DFT results

Mg2Ni3O8 [P63mc]; HSE06; computed smallest direct gap 2.200 eV
Hf3NbTi2C6 [C2/m], -0.5% (001) biaxial strain; PBE; longest distance from Ti to its first shell of neighbours 2.234 Å; strain normal to the (001) plane 0.267 %
ordered W0.25Mo0.75 [P2/m], +3% (001) biaxial strain; PBE; density of states within about 0.2 eV of the Fermi level 0.587 states/eV per atom
ordered In0.75Al0.25As [R3m], +1.5% (0001) biaxial strain; r2SCAN+D4; computed band gap 0.23 eV
WTaS3Se [P3m1]; PBE; density of states within about 0.2 eV of the Fermi level 0.406 states/eV per atom
gallium monosulfide (GaS), 2D form; LAK; ionization energy 6.62 eV
CdZnGeO4 [Imma], +1.5% biaxial strain in the (010) plane; mBJ (remark: doubtful); hole mass (harmonic mean over directions) 3.323 m_e
ordered GaP0.5As0.5 [P3m1], +4.5% (0001) biaxial strain; PBEsol (remark: doubtful: the gap is so narrow that the bands may be inverted); mean electron mass 0.12 m_e
ordered Sc0.5In0.5N [P4/mmm], under uniaxial strain of -2% in the [110] direction; PW91; lowest optical phonon at the zone centre (negative if imaginary) 131.7 cm⁻¹
Na2YTe2F [Cmmm]; HSE06@PBE; computed band gap 1.70 eV
RuCo [Pm]; SevenNet-l3i5 (machine-learned potential); energy of formation 0.19 eV/atom
SnCdZn2O4 [Pm]; PBEsol; volume 13.8 Å³/atom
monoclinic indium(II) selenide [C2/m], under uniaxial strain of +0.75% in the [010] direction; r²SCAN; computed smallest direct gap 1.340 eV; vs lab value: unstrained InSe (layered): smallest direct gap 1.42 eV (optical)
ordered Mg0.5Zn0.5O [P4/mmm]; PBEsol; lowest optical phonon at the zone centre (negative if imaginary) 185.3 cm⁻¹; mean electronic relative permittivity 4.274; long-wavelength refractive index (mean over directions) 2.067; birefringence (extraordinary less ordinary index) 0.003
CaAgVF6 [P-31c]; PBE+U; largest spin moment on one atom 1.890 μB
MgSb2TiS6 [R3]; PBEsol+U; volume 21.6 Å³/atom